Computed values

## α-quartz SiO2 (space group P3221), B on Si's site next to interstitial Cu, charge +1, spin 1/2, about C1 symmetry, nucleus: Cu with 3 O at 1.84 to 2.00 Å and 1 B at 2.53 Å, part of the defect and with the most spin
PBEsol on HSE06 geometries results
remark: transition-metal guests' couplings missed their lab check; the orbital term is left out, and may be large
dipolar ⁶³Cu hyperfine coupling A<sub>dip</sub> (A∥ = A<sub>iso</sub> + 2A_dip): -208 MHz